At the r2SCAN+rVV10 level, the reaction C-C + HBr → C-Br + H-C of one molecule with one C-C bond in hydrogenated amorphous carbon (a-C:H) with 36% H (modelled as C96H54) (at one 1.58 Å bond picked as typical, with the attacked C bonded to 2 H and 2 C, and the leaving C to 1 H and 3 C at angles of 101°, 106° and 113° to the bond) (remark: the glass is a bond-switching model; the highest of 2 saddles) shows a zero-point energy correction to the transition-state energy relative to the free gas and the empty glass of -0.04 eV.
At the r2SCAN+rVV10 level, the etch step CHF3(g) → CF (on 3 Ta) + F (on 1 Ta) + F (on 3 Ta) + H (on 1 Ta), where that H hasn't left its own atom, but only leans on the surface (CHF3 breaking its C-F bond) on Ta-terminated θ-TaN(0001) surface, free of adsorbates (0.89 nm² cell) (remark: a structure isn't fully relaxed; its electronic state is in doubt; the surface is metastable, as it has a lower form) shows a difference in zero-point vibrational energy between the transition state and the separated reactants of -0.07 eV.
According to r2SCAN+rVV10, the reaction B-O + HCl → B-Cl + H-O of one molecule with one B-O bond in borosilicate glass with four B to 15 Si (modelled as Si30B8O72) (at one 1.36 Å bond picked as typical, with the attacked B bonded to 3 O, and the leaving O to 1 B and 1 Si at an angle of 143° to the bond) (remark: the glass is a bond-switching model; the highest of 2 saddles) has a zero-point energy correction to the transition-state energy relative to the free gas and the empty glass of 0.02 eV.
At the r2SCAN+rVV10 level, the etch step (*Si)3CH + O(g) → (*Si)3C• + OH(g) (O• taking H) on 4H-SiC(000-1) surface terminated by one H on every topmost C atom (0.98 nm² cell) (remark: on the hexagonally stacked one of this polytype's two terraces) shows a difference in zero-point vibrational energy between the transition state and the separated reactants of -0.08 eV and a ΔZPE of reaction (separated reactants → separated products) of -0.07 eV.
At the r2SCAN+rVV10 level, the reaction Si-O + H2 → Si-H + H-O of one molecule with one Si-O bond in amorphous Si4O5N2 (at one 1.63 Å bond picked as typical, with the attacked Si bonded to 2 O and 2 N, and the leaving O to 2 Si at an angle of 152° to the bond) (remark: a learned potential made the glass; the highest of 2 saddles) shows a zero-point energy correction to the transition-state energy relative to the free gas and the empty glass of 0.16 eV.
According to r2SCAN+rVV10, the etch step (*N)3SiF + HCl(g) → (*N)2SiClF + *NH (HCl breaking the Si-N back bond) on β-Si3N4(10-10) with 4.5 NH2 and 4.5 NH per nm² (1.32 nm² cell) has a transition-state ZPVE relative to that of the separated reactants of 0.12 eV and a change in zero-point energy from the separated reactants to the product of 0.14 eV.
According to r2SCAN+rVV10, the reaction NH2N(CH3)2(g) → NH2* + N(CH3)2* (dissociative adsorption; NH2 goes to the In rest atom and N(CH3)2 to the In adatom) at an adatom and the nearest rest atom (bare In and bare In) on clean InN(0001) surface with indium adatoms in a (2×2) arrangement (1.30 nm² cell) (remark: its electronic state is in doubt) has a change in the transition-state energy on including ZPE, versus separated reactants of -0.04 eV and a zero-point vibrational energy (ZPVE) correction to the reaction energy of the product relative to the separated reactants of -0.04 eV.
At the r2SCAN+rVV10 level, the reaction Si-O + H2 → Si-H + H-O of one molecule with one Si-O bond in non-crystalline MgSiO₃ (at one 1.63 Å bond picked as typical, with the attacked Si bonded to 4 O, and the leaving O to 1 Si and 2 Mg at angles of 117° and 125° to the bond) (remark: a learned potential made the glass; other bonds change too; the highest of 3 saddles; rough, as the saddle's unstable mode wasn't resolved; a higher saddle may lie on the way) shows a zero-point energy correction to the transition-state energy relative to the free gas and the empty glass of 0.18 eV.
At the r2SCAN+rVV10 level, the reaction Al-O + NH3 → Al-NH2 + H-O of one molecule with one Al-O bond in non-crystalline Al₃O₃N (at one 1.86 Å bond picked as typical, with the attacked Al bonded to 5 O and 1 N, and the leaving O to 3 Al at angles of 129° and 140° to the bond) (remark: a learned potential made the glass; other bonds change too; rough, as the saddle's unstable mode wasn't resolved; includes a lasting rearrangement of the glass) shows a zero-point energy correction to the transition-state energy relative to the free gas and the empty glass of 0.13 eV.
At the r2SCAN+rVV10 level, the reaction Si-O + H2 → Si-H + H-O of one molecule with one Si-O bond in non-crystalline ZrSiO₄ (at one 1.59 Å bond picked for a low transition state, with the attacked Si bonded to 4 O, and the leaving O to 1 Si and 1 Zr at an angle of 126° to the bond) (remark: a learned potential made the glass; other bonds change too; the highest of 2 saddles; the attacked bond doesn't fully break) shows a zero-point energy correction to the transition-state energy relative to the free gas and the empty glass of 0.21 eV.
At the r2SCAN+rVV10 level, the reaction CoCp(CO)2 → Co(C5H5)(CO)* + CO* (dissociative adsorption) on Cu(100) clean surface (1.01 nm² cell) (remark: a structure isn't fully relaxed) shows a change in the transition-state energy on including ZPE, versus separated reactants of -0.07 eV.
At the r2SCAN+rVV10 level, the reaction Si-O + HBr → Si-Br + H-O of one molecule with one Si-O bond in amorphous SiO_x (x = 1.75) in a supercell of composition Si₄₀O₇₀ (at one 1.65 Å bond picked for a low transition state, with the attacked Si bonded to 3 O and 1 Si, and the leaving O to 2 Si at an angle of 135° to the bond) (remark: the glass is a bond-switching model; rough, as the saddle's unstable mode wasn't resolved) shows a zero-point energy correction to the transition-state energy relative to the free gas and the empty glass of 0.12 eV.
According to r2SCAN+rVV10, the reaction Si-O + HBr → Si-Br + H-O of one molecule with one Si-O bond in fluorosilicate glass (SiOF) with 7% F (modelled as Si36F8O68) (at one 1.62 Å bond picked for a low transition state, with the attacked Si bonded to 1 F and 3 O, and the leaving O to 2 Si at an angle of 133° to the bond) (remark: the glass is a bond-switching model; rough, as the saddle's unstable mode wasn't resolved) has a zero-point energy correction to the transition-state energy relative to the free gas and the empty glass of 0.10 eV.
According to r2SCAN+rVV10, the reaction S-S + NH3 → S-NH2 + H-S of one molecule with one S-S bond in amorphous GeS2 (at one 2.06 Å bond picked as typical, with the attacked S bonded to 1 S and 1 Ge, and the leaving S to 1 S and 1 Ge at an angle of 94° to the bond) (remark: a learned potential made the glass; the highest of 2 saddles; includes a lasting rearrangement of the glass) has a zero-point energy correction to the transition-state energy relative to the free gas and the empty glass of 0.11 eV.
According to r2SCAN+rVV10, the reaction Si-O + HBr → Si-Br + H-O of one molecule with one Si-O bond in a-SiO₂ with OH:Si = 1:6 (Si₃₆O₇₅H₆ cell) (at one 1.64 Å bond picked for a low transition state, with the attacked Si bonded to 4 O, and the leaving O to 2 Si at an angle of 125° to the bond) (remark: the glass is a bond-switching model; the highest of 2 saddles; rough, as the saddle's unstable mode wasn't resolved; a higher saddle may lie on the way) has a zero-point energy correction to the transition-state energy relative to the free gas and the empty glass of 0.14 eV.
According to r2SCAN+rVV10, the ligand transfer F* + Al(CH3)3 → CH3* + AlF(CH3)2, which hands CH3 to a top Y atom (originally bonded to 3 O and 3 F) on fluorinated bixbyite Y2O3(111), with 3.1 F per nm² (1.94 nm² cell) (remark: the saddle may be that of another motion) has a difference in zero-point vibrational energy between the transition state and the separated reactants of 0.02 eV.
According to r2SCAN+rVV10, the reaction B-O + CH3OH → B-OCH3 + H-O of one molecule with one B-O bond in borophosphosilicate glass with a 3:2:14 molar ratio of boron to phosphorus to silicon (model composition Si₂₈B₆P₄O₇₅) (at one 1.36 Å bond picked as typical, with the attacked B bonded to 3 O, and the leaving O to 1 B and 1 Si at an angle of 139° to the bond) (remark: the glass is a bond-switching model) has a zero-point energy correction to the transition-state energy relative to the free gas and the empty glass of -0.03 eV and a ZPE correction to the reaction energy (from the gas-phase molecule and pristine glass) of 0.10 eV.
According to r2SCAN+rVV10, the etch step F(g) → F (on its neighbour Si), with none of the surface's bonds parted (the first reaction of F• near the Si-Si dimer bond of (*Si)2(*SiI)SiI) on Si(100)-(2×1) passivated with one I per dimer atom (two per dimer) (1.18 nm² cell) (remark: includes the strain of a crowded layer; its electronic state is in doubt; the etchant has already bound at the start; the saddle covers only a later part of the step; the saddle may be that of another motion) has a difference in zero-point vibrational energy between the transition state and the separated reactants of 0.02 eV.
At the r2SCAN+rVV10 level, the reaction La-O + CH3OH → La-OCH3 + H-O of one molecule with one La-O bond in amorphous LaAlO3 (at one 2.68 Å bond picked as typical, with the attacked La bonded to 6 O, and the leaving O to 1 Al and 3 La at angles of 92°, 100° and 141° to the bond) (remark: a learned potential made the glass; other bonds change too; the attacked bond doesn't fully break) shows a zero-point energy correction to the transition-state energy relative to the free gas and the empty glass of 0.00 eV and a ZPE correction to the reaction energy (from the gas-phase molecule and pristine glass) of 0.13 eV.